formula  system  method  remark  ⁷⁵As isotropic hfcc [MHz]  ⁷⁵As anisotropic HFCC (A∥ − A_iso)/2 [MHz]
zinc-blende gallium monoarsenide  Si–vacancy complex (Si_{As}–v_{Ga}), charge -1, spin 1/2, about Cs symmetry, nucleus: As with 3 Ga at 2.42 to 2.46 Å, 3.74 Å from the atom with the most spin, mean of 2 alike  r²SCAN on HSE06 geometries  this charge is never the stable one; the isotropic part lacks core polarization; in a test radical the isotropic part was over 25% off the all-electron value  107  10.6